Simulation summary

HSE06 predicts that Cu2Al2SeSTe2 (C2) has a theoretical band gap of 1.80 eV.

HSE12s gives magnesium metasilicate post-perovskite (Cmcm) a theoretical smallest direct gap of 7.609 eV. Measurements on MgSiO3 (enstatite, Pbca) find a band gap of 8.8 eV (300 K, normal-incidence specular reflectance).

r²SCAN gives trigonal AgPt$_2$B (P$\bar{3}$m1) a bulk modulus of 161 GPa.

PBEsol gives rhombohedral GaAlLa$_2$O$_6$ (R$\bar{3}$) a theoretical band gap of 4.27 eV.